Calculated properties

According to r2SCAN+rVV10, C9H5BrO2 [#4] has a minimum carbon–hydrogen bond distance d_min of 1.08 Å, a minimum carbon–oxygen bond distance d_min of 1.24 Å, a shortest C–C bond length of 1.35 Å and a minimum carbon–bromine bond distance d_min of 1.90 Å.

At the r²SCAN level, YOsB2 [Pnma] shows a shortest B–B bond length of 1.78 Å, a minimum osmium–boron bond distance d_min of 2.23 Å and a minimum yttrium–boron bond distance d_min of 2.61 Å.

At the r²SCAN level, Rb2CaHf3O8 [#160] shows a minimum hafnium–oxygen bond distance d_min of 2.09 Å, a minimum calcium–oxygen bond distance d_min of 2.22 Å and a minimum rubidium–oxygen bond distance d_min of 2.73 Å.

According to r²SCAN, Zr3AlB4 [#47] has a shortest B–B bond length of 1.82 Å, a minimum zirconium–boron bond distance d_min of 2.50 Å and a minimum aluminum–boron bond distance d_min of 2.51 Å.

At the r2SCAN+U+rVV10 level, KPbMn2Br8 [#147] shows a minimum manganese–bromine bond distance d_min of 2.43 Å, a minimum lead–bromine bond distance d_min of 2.89 Å and a minimum potassium–bromine bond distance d_min of 3.83 Å.

According to r2SCAN+rVV10, Tl4PoSe5 [I4/m] has a minimum polonium–selenium bond distance d_min of 2.90 Å and a minimum thallium–selenium bond distance d_min of 3.00 Å.

At the r²SCAN level, Al5O7(OH) [P63mc] shows a minimum oxygen–hydrogen bond distance d_min of 0.98 Å and a minimum aluminum–oxygen bond distance d_min of 1.80 Å.

According to r²SCAN, orthorhombic ReO2 has a minimum rhenium–oxygen bond distance d_min of 1.99 Å.

According to r2SCAN+rVV10, La4SeS3 [#221] has a minimum lanthanum–sulfur bond distance d_min of 2.96 Å and a minimum lanthanum–selenium bond distance d_min of 2.96 Å.

According to r²SCAN, YRh2Ge2 [#139] has a minimum rhodium–germanium bond distance d_min of 2.44 Å and a minimum yttrium–germanium bond distance d_min of 3.17 Å.

At the r²SCAN level, CaRuCuSi2 [#119] shows a minimum copper–silicon bond distance d_min of 2.38 Å, a minimum ruthenium–silicon bond distance d_min of 2.38 Å and a minimum calcium–silicon bond distance d_min of 3.10 Å.

At the r²SCAN level, Na4BeH6 [Cc] shows a minimum beryllium–hydrogen bond distance d_min of 1.45 Å and a minimum sodium–hydrogen bond distance d_min of 2.15 Å.

At the r²SCAN level, Mg6Zn2Sn [#71] shows a shortest Zn–Zn bond length of 2.45 Å, a minimum magnesium–zinc bond distance d_min of 2.70 Å, a minimum zinc–tin bond distance d_min of 3.00 Å and a minimum magnesium–tin bond distance d_min of 3.01 Å.

At the r2SCAN+rVV10 level, C12H12BiBr3N2 [#2] shows a minimum hydrogen–carbon bond distance d_min of 1.08 Å, a minimum nitrogen–carbon bond distance d_min of 1.34 Å, a shortest C–C bond length of 1.38 Å, a minimum nitrogen–bismuth bond distance d_min of 2.52 Å, a minimum bismuth–bromine bond distance d_min of 2.70 Å and a minimum hydrogen–bromine bond distance d_min of 2.90 Å.

According to r²SCAN, alpha-LiUO2(PO4) has a minimum phosphorus–oxygen bond distance d_min of 1.53 Å, a minimum uranium–oxygen bond distance d_min of 1.77 Å and a minimum lithium–oxygen bond distance d_min of 1.93 Å.

According to r2SCAN+rVV10, CeAm3As4 [Cmmm] has a minimum cerium–arsenic bond distance d_min of 2.94 Å and a minimum americium–arsenic bond distance d_min of 2.96 Å.

According to r²SCAN, NaBiMoO4(SO4) [#82] has a minimum sulfur–oxygen bond distance d_min of 1.49 Å, a minimum molybdenum–oxygen bond distance d_min of 1.77 Å, a minimum bismuth–oxygen bond distance d_min of 2.39 Å and a minimum sodium–oxygen bond distance d_min of 2.45 Å.

According to r2SCAN+U, Eu3Ti2O5 [#71] has a minimum titanium–oxygen bond distance d_min of 1.97 Å and a minimum europium–oxygen bond distance d_min of 2.45 Å.

At the r2SCAN+rVV10 level, Rb2Ag2SiS4 [#15] shows a minimum silicon–sulfur bond distance d_min of 2.14 Å, a minimum silver–sulfur bond distance d_min of 2.37 Å and a minimum rubidium–sulfur bond distance d_min of 3.32 Å.

At the r2SCAN+rVV10 level, Cs2InAs [Amm2] shows a minimum indium–arsenic bond distance d_min of 2.70 Å and a minimum cesium–arsenic bond distance d_min of 3.74 Å.

At the r²SCAN level, Zr4Zn3 [#191] shows a shortest Zn–Zn bond length of 2.65 Å and a shortest Zr–Zr bond length of 2.66 Å.

According to r²SCAN, ScCoRuSi [#216] has a minimum cobalt–silicon bond distance d_min of 2.57 Å, a minimum scandium–cobalt bond distance d_min of 2.57 Å and a minimum scandium–ruthenium bond distance d_min of 2.57 Å.

According to r²SCAN, LiAgTiF6 [P-31c] has a minimum titanium–fluorine bond distance d_min of 1.88 Å, a minimum lithium–fluorine bond distance d_min of 2.01 Å and a minimum silver–fluorine bond distance d_min of 2.45 Å.

According to r2SCAN+U, K3FeV2O8 [P-3m1] has a minimum vanadium–oxygen bond distance d_min of 1.65 Å, a minimum iron–oxygen bond distance d_min of 2.03 Å and a minimum potassium–oxygen bond distance d_min of 2.57 Å.